Simulation summary

According to r2SCAN on r2SCAN+rVV10 geometries, a surface O atom (bonded to 2 Al, and to C of the adsorbate; 0.9 Å below the adsorbate-free surface's top heavy atom) beside reacted CH2 (turned into CH3 (with H from the slab, on O)) on amorphous Al2O3 with 7.2 OH per nm² (coverage 0.90 per nm²) (remark: one small patch, and a learned potential made the glass; the surface is metastable, as it has a lower form; other products may be lower) has an initial-state Bader charge of O (no core hole) of -1.44 e and a Bader atomic charge q(O) in the core-hole final state, hole charge counted of -0.82 e.